Simulation summary

When tetragonal Nb2Si(101) surface (I4/mcm) (3.9 Å thick film) is calculated with r2SCAN, the surface energy σ is 2.3 J/m2. We ran PBEsol on hexagonal SrZnGa(11-20) surface (P6_3/mmc) (9.1 Å thick film) and found that its surface energy σ is 1.0 J/m2. We ran PBEsol on the (10-10) surface of Sc3Cu4Si2 (P-62m) (16.4 Å film) and found that its surface energy σ is 2.0 J/m2. When cubic CaYAuSn(110) surface (F-43m) (12.9 Å thick film) is calculated with r2SCAN, the surface energy σ is 0.7 J/m2.